First-principles data

Task: estimate the DFT (LDA) result for La2GaO2 [I4/mmm].
Answer: calculated energy gap 0.0 eV